According to PBEsol, ordered Ba<sub>0.5</sub>Sr<sub>0.5</sub>Hf<sub>0.5</sub>Zr<sub>0.5</sub>O<sub>3</sub> (Pmmm, No. 47) has a formation energy of -3.43 eV per atom.
According to PET-MAD-S 1.6 (machine-learned potential), In<sub>5</sub>GaN<sub>6</sub> (Cm, No. 8) has a formation energy of -0.19 eV per atom.
According to PBE, GeBiInTe4 (I-4m2) has a formation energy of -0.08 eV per atom.
According to PBE, RuNiGe<sub>2</sub> (P2<sub>1</sub>, No. 4) (remark: doubtful: it includes the strain energy of another functional's geometry) has a formation energy of -0.25 eV per atom.
At the RPBE+D3 level, PbSiP<sub>2</sub> (P3m1, No. 156) shows a formation energy of 0.02 eV per atom.
At the PBE level, ZrTaGe2 (Immm) shows a formation energy of -0.34 eV per atom.
According to PBEsol, CdPtF<sub>6</sub> (R-3, No. 148) has a formation energy of -1.67 eV per atom.
At the PET-MAD-S 1.6 (machine-learned potential) level, ZnSiN<sub>2</sub> (R3m, No. 160) shows a formation energy of -0.69 eV per atom.
According to LDA, ZrPtGe (F-43m) has a formation energy of -1.05 eV per atom.
According to PBE+D3(BJ), Al<sub>2</sub>BiBr (Cm, No. 8) has a formation energy of -0.12 eV per atom.
According to PBE, BeZn<sub>3</sub>Te<sub>4</sub> (Cm, No. 8) (Cm ordering, 46% unlike pairs) has a formation energy of -0.43 eV per atom.
According to MACE-MPA-0 (machine-learned potential), In<sub>3</sub>PAsSb (Pm, No. 6) has a formation energy of -0.17 eV per atom.
According to LDA, TiMoCN (P3m1, No. 156) (remark: doubtful: it includes the strain energy of another functional's geometry) has a formation energy of -0.77 eV per atom.
According to LDA, IrCo2Ni (P3m1) (remark: doubtful: it includes the strain energy of another functional's geometry) has a formation energy of 0.13 eV per atom.
At the PBEsol level, TiWAl<sub>2</sub> (Cmmm, No. 65) shows a formation energy of -0.21 eV per atom.
At the SCAN level, Na<sub>3</sub>Cl<sub>2</sub>Br (Immm, No. 71) (remark: doubtful: it includes the strain energy of another functional's geometry) shows a formation energy of -2.03 eV per atom.
At the WC level, AuCu3-type YTl<sub>3</sub> shows a formation energy of -0.34 eV per atom.
At the AM05 level, Hf<sub>2</sub>ZrSnO<sub>8</sub> (P-42m, No. 111) (remark: doubtful: it includes the strain energy of another functional's geometry) shows a formation energy of -3.04 eV per atom.
According to MACE-MPA-0+D3(BJ) (machine-learned potential), Hf<sub>3</sub>Si<sub>3</sub>N<sub>8</sub> (R3, No. 146) has a formation energy of -1.30 eV per atom.
At the r2SCAN level, BaPbSn<sub>2</sub>O<sub>6</sub> (P4/mmm, No. 123) (remark: doubtful: it includes the strain energy of another functional's geometry) shows a formation energy of -2.06 eV per atom.
At the PW91 level, AgSiF6 (P-1) (remark: doubtful: it includes the strain energy of another functional's geometry) shows a formation energy of -2.31 eV per atom.
At the PET-MAD-S 1.6 (machine-learned potential) level, ordered Ta<sub>0.75</sub>Nb<sub>0.25</sub>C (I4/mmm, No. 139) shows a formation energy of -0.73 eV per atom.
At the PBE level, ordered Sr<sub>0.5</sub>Ca<sub>0.5</sub>ZrO<sub>3</sub> (Pmm2, No. 25) shows a formation energy of -3.25 eV per atom.
According to PBE, Y<sub>2</sub>CrB<sub>2</sub> (P4<sub>2</sub>/mnm, No. 136) has a formation energy of -0.04 eV per atom.